compound & space group & method & DOS within ~0.2 eV of E$_{F}$ [states/eV per atom] & average band velocity magnitude at E$_{F}$ [10⁵ m/s] & direction-averaged Drude plasma frequency [eV] & free-carrier plasma energy in the ab plane [eV] & ω$_{p}$ ∥ c [eV] & directionally averaged resistivity–mean free path product [10⁻¹⁶ Ω m²] \\
\hline
TiIn & P4/mmm, No. 123 & optB88-vdW & 0.833 & 3.526 & 4.072 & 4.401 & 3.319 & 11.84 \\